DFT results

r2SCAN gives rhombohedral Mg$_{5}$ZnSc$_{3}$As$_{6}$ [R3, No. 146] a mass density of 4.130 g/cm^3, a mean nearest-neighbour distance of 2.593 Å, a lattice constant a of 7.110 Å, a c of 21.25 Å, an avg. distance from Mg to its 4 NNs of 2.663 Å and an avg. distance from Zn to its 4 NNs of 2.581 Å. HSE12s predicts that a (100) slab of tetragonal Zr$_{2}$InAl [I$\bar{4}$m2, No. 119] (4.1-Å-thick slab) has a calculated E$_{g}$ of 0.00 eV. vdW-DF gives hexagonal Lu$_{5}$Si$_{3}$ [P6$_{3}$/mcm, No. 193] a mean density of states in a window of roughly ±0.4 eV centred on E$_{F}$ of 0.528 states/eV per atom. LDA predicts that a neutral Va$_{\mathrm{Ti}}$ center (next to 6 Al and 6 Ti) in hexagonal Ti$_{2}$Al [P$\bar{6}$2m, No. 189] (36-site supercell) has a mean density of states in a window of roughly ±0.4 eV centred on E$_{F}$ of 0.998 states/eV per atom. LDA predicts that a Pd$_{\mathrm{Ir}}$ center in A15 Mo$_{3}$Ir (substituted fraction x = 1/8) has a mean density of states in a window of roughly ±0.4 eV centred on E$_{F}$ of 1.090 states/eV per atom. PBEsol gives monoclinic Rb$_{4}$PtAsP [C2/m, No. 12] a mean density of states in a window of roughly ±0.4 eV centred on E$_{F}$ of 0.686 states/eV per atom and an alloy formation enthalpy from the R$\bar{3}$m parent compounds Rb$_{4}$PtAs$_{2}$ and Rb$_{4}$PtP$_{2}$ of -0.682 meV per atom. optPBE-vdW predicts that a (010) slab of monoclinic MgSnPAs [Cc, No. 9] (12.7-Å-thick slab) (remark: doubtful: it includes the strain energy of another functional's geometry) has a surface energy γ of 0.72 J/m². HSE06 gives a neutral Va$_{\mathrm{Cu}}$ center in trigonal Rh$_{2}$Cu [P$\bar{3}$m1, No. 164] (27-site supercell) a mean density of states in a window of roughly ±0.4 eV centred on E$_{F}$ of 0.839 states/eV per atom. PBEsol gives Re substituting for W (next to 8 V and 6 W) in TaV2W3 [P4/mmm] (1 in 12) an energy of substitution of -0.68 eV. HSE06 predicts that a (11$\bar{2}$0) slab of wurtsalt ZnZrN$_{2}$ (6.5-Å-thick slab) has a calculated E$_{g}$ (direct) of 3.258 eV. HSE03 gives a (001) slab of monoclinic Ca$_{4}$O$_{3}$F$_{2}$ [C2/m, No. 12] (14.3-Å-thick slab) an electron affinity of 1.00 eV. r2SCAN+D3(BJ)-ATM gives a (010) slab of monoclinic Sr$_{2}$YTaO$_{6}$ [P2$_{1}$/c, No. 14] (5.9-Å-thick slab) an E$_{vac}$ − E$_{VBM}$ of 5.15 eV. SCAN+rVV10 predicts that a (001) slab of orthorhombic Ta$_{6}$RhPt$_{5}$ [Immm, No. 71] (5.9-Å-thick slab) (remark: doubtful: it includes the strain energy of another functional's geometry) has a surface energy γ of 3.05 J/m². PET-OMAD-S+D3(BJ) (machine-learned potential) predicts that monoclinic Rb$_{2}$ZrCl$_{4}$Br$_{2}$ [C2/m, No. 12] (remark: doubtful) has an E$_{f}$ of -2.04 eV/atom. mBEEF gives the (001) surface of SiSn [Pnnm] (10.6 Å film, hydrogen-capped) an E$_{vac}$ − E$_{VBM}$ of 5.12 eV. PBEsol predicts that a neutral Ga-on-Zn antisite in Mg6ZnGa [C2/m] (32-atom cell) has a mean density of states in a window of roughly ±0.4 eV centred on E$_{F}$ of 0.403 states/eV per atom. HSE06 predicts that Fe substituting for Al in γ-TiAl [P4/mmm] (25% Fe) has a spin polarization P close to the Fermi level of 13.55 %, a net spin magnetic moment per cell of 1.059 μB and a maximum atom-resolved spin moment of 3.189 μB. mBEEF gives a neutral Va$_{\mathrm{O}}$ center (3-fold site) in orthorhombic NaAgN$_{2}$O$_{4}$ [Fdd2, No. 43] (32-site supercell) a net spin magnetic moment per cell of 2 μB and a maximum atom-resolved spin moment of 0.788 μB. HSE06 gives orthorhombic Cs$_{2}$Na$_{4}$CuAgO$_{4}$ [Cmmm, No. 65] a strong optical absorption onset E$_{onset}$ at 10 μm⁻¹ of 4.173 eV, a reflectance at 589 nm of 9.460 %, a RI at 589 nm of 1.888, an extinction coefficient κ (λ = 589 nm) of 0.000, a RI at 193 nm of 1.815 and an extinction coefficient κ (λ = 193 nm) of 1.075. PBEsol gives a neutral Va$_{\mathrm{Au}}$ center (site 1 of 4) in tetragonal Pt$_{2}$PdAu$_{9}$ [P4/mmm, No. 123] (24-site supercell) a mean density of states in a window of roughly ±0.4 eV centred on E$_{F}$ of 0.498 states/eV per atom. PBEsol gives K2HfF6 [P-62m] a bulk modulus K of 57 GPa. HSE06 gives H substituting for O (site 7 of 8) in SrZrP2O8 [P-1] (1 in 32) an energy of substitution of 6.01 eV. r2SCAN+D3(BJ)-ATM+SOC gives a neutral Va$_{\mathrm{N}}$ center (site 2 of 4) in monoclinic HfZr$_{6}$N$_{7}$ [C2/m, No. 12] (28-site supercell) a mean density of states in a window of roughly ±0.4 eV centred on E$_{F}$ of 0.323 states/eV per atom. TM predicts that a Te$_{\mathrm{Se}}$ center in a sheet of ScAgP$_{2}$Se$_{6}$ (substituted fraction x = 1/18) has an electron affinity of 3.98 eV. r2SCAN predicts that As substituting for O (next to 1 Fe) in Sr4FeSbO8 [Cmmm] (1 in 16) (remark: not the ground state) has an energy of substitution of 5.58 eV. PBEsol predicts that rhombohedral Au$_{2}$Cu$_{3}$ [R$\bar{3}$m, No. 166] has an E$_{f}$ of 0.08 eV/atom. r2SCAN predicts that the (101) surface of HfZr2Zn3 [P4/mmm] (12.4 Å film) has a surface energy γ of 2.05 J/m². HSE06 predicts that hexagonal Zr$_{6}$MnSnPb [P$\bar{6}$, No. 174] has a mean density of states in a window of roughly ±0.4 eV centred on E$_{F}$ of 0.747 states/eV per atom, a highest Γ-point phonon frequency of the simulation cell of 203.4 1/cm and an alloy formation enthalpy from the P$\bar{6}$2m parent compounds Zr$_{6}$MnSn$_{2}$ and Zr$_{6}$MnPb$_{2}$ of -0.241 meV per atom. r2SCAN predicts that a neutral Te$_{\mathrm{Bi}}$ center in trigonal LiGeBiTe$_{3}$ [P3m1, No. 156] (24-atom host supercell, chemical potentials taken from the elemental phases) has a formation enthalpy of 1.58 eV. r2SCAN gives V substituting for Si (10-fold site) in Nb5Si3 [Fmmm] (1 in 12) a mean density of states in a window of roughly ±0.4 eV centred on E$_{F}$ of 0.447 states/eV per atom. r2SCAN+rVV10 gives a Li$_{\mathrm{Si}}$ center (site 1 of 2) in orthorhombic FeSi$_{2}$ (substituted fraction x = 1/16) (remark: doubtful: the moment doesn't fit the electron count, so bands are partly filled on this k-mesh) a net spin magnetic moment per cell of 2.852 μB and a maximum atom-resolved spin moment of 1.560 μB. r2SCAN predicts that a (110) film of YbIr (about 12 Å thick, with Pd for the outermost Ir) has a WF of 3.45 eV.